Simulation summary

formula	symmetry	system	method	remark	base-10 logarithm of the number of vacancies per host atom needed to bind half of the fluorine atoms at 100 °C	base-10 logarithm of the number of vacancies per host atom needed to bind half of the fluorine atoms at 400 °C	base-10 logarithm of the number of vacancies per host atom needed to bind half of the fluorine atoms at 800 °C
cubic RuTi	Pm-3m	V_Ru–F complex	r2SCAN+rVV10 on rescaled r2SCAN geometries	not checked against measurements	-49.6	-27.6	-17.3
Ni2Al3	P-3m1	F trapped at a vacancy of Ni	RPBE on rescaled r2SCAN geometries	not checked against measurements	-12.9	-7.4	-4.8